Calculations on a sheet of SnSb<sub>2</sub>Te<sub>4</sub> with HSE06 (remark: doubtful: the step to a band edge, which was taken from another method's bands, may not hold here) yield a VBM depth below vacuum of 5.10 eV.